First-principles data

With DFT (PBEsol), we obtain for the point defect Er<sub>Y</sub> in BiY<sub>2</sub>O<sub>2</sub> (I4/mmm) (sublattice concentration 1/10) a substitution energy E<sub>sub</sub> of 0.51 eV.
Calculations on the point defect In<sub>Mg</sub> in Ga<sub>3</sub>Pd<sub>2</sub>RhMg<sub>3</sub> (P-62m) (sublattice concentration 1/9) with DFT-LDA (remark: doubtful: it includes the strain energy of another functional's geometry) yield a substitution energy E<sub>sub</sub> of 0.47 eV.
Calculations on the point defect Sb<sub>Sn</sub> in Sn<sub>2</sub>Pd<sub>9</sub>Hf (P4/mmm) (sublattice concentration 1/4) with HSE06 hybrid DFT yield a substitution energy E<sub>sub</sub> of 0.56 eV.
With DFT (PBEsol), we obtain for the point defect Al<sub>Ge</sub> (site 3 of 3) in Ge<sub>3</sub>Si (Pmma) (sublattice concentration 1/24) a substitution energy E<sub>sub</sub> of 0.57 eV.
Calculations on the point defect Mg<sub>Ca</sub> in ZnRuCa (C2/m) (sublattice concentration 1/12) with r2SCAN meta-GGA yield a substitution energy E<sub>sub</sub> of 0.17 eV.
With DFT (PBEsol), we obtain for the point defect Au<sub>Zn</sub> in Zn<sub>2</sub>WTi<sub>3</sub> (P4/mmm) (sublattice concentration 1/8) a substitution energy E<sub>sub</sub> of -0.50 eV.
Calculations on the point defect Zn<sub>Ag</sub> in Cu<sub>6</sub>Ag (I4/mmm) (sublattice concentration 1/5) with DFT (PBEsol) yield a substitution energy E<sub>sub</sub> of -0.62 eV.
With DFT (PBEsol), we obtain for As substituting for Se in MgAl2Se4 (P-42m) (1 in 16) a substitution energy E<sub>sub</sub> of 2.04 eV.
With vdW-DF, we obtain for Zr substituting for Ti in TiNb2C2 (C2/c) (1 in 6) (remark: doubtful: it includes the strain energy of another functional's geometry) a substitution energy E<sub>sub</sub> of 0.21 eV.
With PET-OMat-S (machine-learned potential), we obtain for Li substituting for Na in NaLa2RuO6 (P21/c) (1 in 4) (remark: not the ground state) a substitution energy E<sub>sub</sub> of -0.55 eV.
With r2SCAN meta-GGA, we obtain for Sb substituting for Si (site 7 of 11) in Si11C3 (Cm) (1 in 33) a substitution energy E<sub>sub</sub> of 1.56 eV.
With PET-OMat-S+D3(BJ) (machine-learned potential), we obtain for Si substituting for In (site 5 of 5) in In5Ga3Se8 (P3m1) (1 in 15) a substitution energy E<sub>sub</sub> of 0.98 eV.
With DFT-LDA, we obtain for Pb substituting for Sb (8-fold site) in YbMnSb2 (P4/nmm) (1 in 16) (remark: doubtful) a substitution energy E<sub>sub</sub> of 0.70 eV.
Calculations on Sn substituting for Pd in 1T-PdSe2 (P-3m1) (1 in 9) with HSE06 hybrid DFT (remark: doubtful: it includes the strain energy of another functional's geometry) yield a substitution energy E<sub>sub</sub> of 0.23 eV.
With BEEF-vdW, we obtain for Au substituting for Ta (site 2 of 2) in 4Hb-TaSe2 (P63/mmc) (1 in 12) (remark: doubtful: it includes the strain energy of another functional's geometry) a substitution energy E<sub>sub</sub> of 3.64 eV.
Calculations on the point defect Ti<sub>Sc</sub> (site 2 of 2) in SnCdSc<sub>2</sub>O<sub>6</sub> (R3) (sublattice concentration 1/8) with DFT (PBEsol) yield a substitution energy E<sub>sub</sub> of 2.11 eV.
With AM05, we obtain for the point defect Fe<sub>Ru</sub> in Co<sub>3</sub>Ru<sub>3</sub>MoW (P-6m2) (sublattice concentration 1/9) (remark: doubtful: it includes the strain energy of another functional's geometry) a substitution energy E<sub>sub</sub> of -0.02 eV.
Calculations on the point defect Sn<sub>As</sub> in Ga<sub>2</sub>CuAsSe<sub>2</sub> (I-4m2) (sublattice concentration 1/9) with r²SCAN+D3(BJ)-ATM yield a substitution energy E<sub>sub</sub> of 1.73 eV.
Calculations on Fe substituting for Ni in Rh7Ni2 (P-31m) (1 in 6) with MACE-MPA-0 (machine-learned potential) yield a substitution energy E<sub>sub</sub> of -0.37 eV.
With DFT-LDA, we obtain for Ga substituting for Pb in PbO2 (Pnma) (1 in 8) (remark: doubtful: it includes the strain energy of another functional's geometry) a substitution energy E<sub>sub</sub> of 0.21 eV.
Calculations on the point defect Tl<sub>Sn</sub> in GaSnF<sub>5</sub> (C2/c) (sublattice concentration 1/4) with SevenNet-l3i5 (machine-learned potential) yield a substitution energy E<sub>sub</sub> of 0.89 eV.
Calculations on the point defect Zn<sub>Cu</sub> in Cu<sub>2</sub>B<sub>2</sub>SSe<sub>3</sub> (C2) (sublattice concentration 1/8) with PET-OMat-S (machine-learned potential) yield a substitution energy E<sub>sub</sub> of 0.48 eV.
With DFT (PBEsol), we obtain for Ga substituting for Al (next to 8 Al and 6 Mo) in Mo4Al3 (I4/mmm) (1 in 15) a substitution energy E<sub>sub</sub> of 0.19 eV.
Calculations on the point defect Sb<sub>As</sub> in HfBaAs<sub>2</sub>O<sub>8</sub> (P-3) (sublattice concentration 1/6) with DFT (PBEsol) yield a substitution energy E<sub>sub</sub> of 1.00 eV.
Calculations on P substituting for N (next to 5 Al and 1 Ga) in GaAl2N3 (P4/nmm) (1 in 24) with SOGGA (remark: doubtful: it includes the strain energy of another functional's geometry) yield a substitution energy E<sub>sub</sub> of 5.36 eV.
With DFT-LDA, we obtain for the point defect As<sub>Pb</sub> (5-fold site) in Pb<sub>4</sub>NaCs<sub>3</sub> (P2<sub>1</sub>/m) (sublattice concentration 1/16) (remark: doubtful: it includes the strain energy of another functional's geometry) a substitution energy E<sub>sub</sub> of -0.06 eV.
With DFT (PBEsol), we obtain for the point defect Sb<sub>Si</sub> (site 4 of 6) in Si<sub>8</sub>CGe<sub>7</sub> (Pmm2) (sublattice concentration 1/16) a substitution energy E<sub>sub</sub> of 0.73 eV.
Calculations on the point defect Mg<sub>In</sub> (site 3 of 6) in AlIn<sub>6</sub>As<sub>4</sub>Sb<sub>3</sub> (Cm) (sublattice concentration 1/18) with vdW-DF2 (remark: doubtful: it includes the strain energy of another functional's geometry) yield a substitution energy E<sub>sub</sub> of -0.56 eV.
With r²SCAN+D3(BJ)-ATM, we obtain for the point defect C<sub>O</sub> in YLaSbO<sub>2</sub> (I4mm) (sublattice concentration 1/10) a substitution energy E<sub>sub</sub> of 9.23 eV.
With DFT (PBEsol), we obtain for the point defect Co<sub>Si</sub> (next to 3 Ge and 1 Sn) in Si<sub>2</sub>GeSn (R-3m) (sublattice concentration 1/16) a substitution energy E<sub>sub</sub> of 1.33 eV.
With r2SCAN meta-GGA, we obtain for the point defect N<sub>C</sub> in Ge<sub>3</sub>SiC (C2/m) (sublattice concentration 1/6) a substitution energy E<sub>sub</sub> of -0.60 eV.
Calculations on the point defect Cl<sub>S</sub> in LuSBr (Pmmn) (sublattice concentration 1/8) with SevenNet-l3i5+D3(BJ) (machine-learned potential) yield a substitution energy E<sub>sub</sub> of 0.06 eV.